DFT (r2SCAN) predicts that monoclinic Co3Pt2Mn (No. 12) (+1.5% [010] uniaxial strain) (remark: doubtful) has an energy relative to the unstrained cell of 1.076 meV/atom and a uniaxial stress, positive in tension of 1.860 GPa.
DFT (LDA) predicts that rhombohedral Ga4AlNP4 (No. 160) (-4.5% (0001) biaxial strain) has an energy relative to the unstrained cell of 51.76 meV/atom and a mean in-plane stress, positive in tension of -10.91 GPa.
MACE-MPA-0 (machine-learned potential) gives tetragonal AgFeO4 (No. 82) (+1.6% (100) biaxial strain) an energy relative to the unstrained cell of 1.748 meV/atom and a mean in-plane stress, positive in tension of 1.052 GPa.
DFT-PBEsol gives ZnTl3AsSe4 (P1) (+0.5% biaxial strain in the (001) plane) an energy relative to the unstrained cell of 0.201 meV/atom and a mean in-plane stress, positive in tension of 0.259 GPa.
PET-OMAD-S (machine-learned potential) gives rhombohedral ordered Hg0.4Zn0.6S (No. 160) (-2% [1-100] uniaxial strain) an energy relative to the unstrained cell of 1.656 meV/atom and a uniaxial stress, positive in tension of -1.229 GPa.
DFT-PBEsol gives a free-standing 2D crystal of GaB3N2P2 (uniaxial strain εyy = +1%, y in-plane and ⊥ shortest lattice vector) an energy relative to the unstrained cell of 1.158 meV/atom and a uniaxial stress, positive in tension of 1.912 N/m.
DFT-PBEsol gives monoclinic SnHgCu2S3Te (No. 8) (applied [001]–[010] shear of +1.8%) an energy relative to the unstrained cell of 0.564 meV/atom and a shear stress of 0.441 GPa.
PET-OMAD-S (machine-learned potential) predicts that ZnS (P3m1) (-1.6% biaxial strain in the (11-20) plane) has an energy relative to the unstrained cell of 4.206 meV/atom and a mean in-plane stress, positive in tension of -2.202 GPa.
MEAM (force field) predicts that L12 Ni3Pt (No. 221) (applied [110]–[001] shear of +1.2%) has an energy relative to the unstrained cell of 0.611 meV/atom and a shear stress of 1.365 GPa.
SevenNet-0 (machine-learned potential) predicts that RhNiAgIn3 (Amm2) (-2% biaxial strain in the (001) plane) has an energy relative to the unstrained cell of 5.623 meV/atom and a mean in-plane stress, positive in tension of -2.656 GPa.
DFT-PBEsol predicts that tetragonal ZnHg2Cd2Se5 (No. 119) (-2% [001] uniaxial strain) has an energy relative to the unstrained cell of 0.937 meV/atom and a uniaxial stress, positive in tension of -0.514 GPa.
SevenNet-l3i5 (machine-learned potential) predicts that cubic AlNiCoNb (No. 216) (-1.5% (001) biaxial strain) has an energy relative to the unstrained cell of -0.432 meV/atom and a mean in-plane stress, positive in tension of 0.396 GPa.
DFT-PBEsol predicts that Ba2NiPtRu2Ge4 (P-4m2) (+2.25% biaxial strain in the (001) plane, other dimensions held) (remark: doubtful) has an energy relative to the unstrained cell of 12.66 meV/atom.
GFN1-xTB (tight binding) predicts that TiMoS4 (P-6m2) (+1% biaxial strain in the (0001) plane) (remark: doubtful: it relaxed to a cell whose proportions differ from the given one's by over 8%) has an energy relative to the unstrained cell of 2.217 meV/atom and a mean in-plane stress, positive in tension of 1.741 GPa.
MACE-MPA-0 (machine-learned potential) predicts that tetragonal MnCuRbTe2 (No. 119) (-1.2% [001] uniaxial strain) has an energy relative to the unstrained cell of 0.338 meV/atom and a uniaxial stress, positive in tension of -0.298 GPa.
DFT (r2SCAN) gives trigonal InGeP (No. 156) (-1.5% (0001) biaxial strain) an energy relative to the unstrained cell of 5.656 meV/atom and a mean in-plane stress, positive in tension of -2.381 GPa.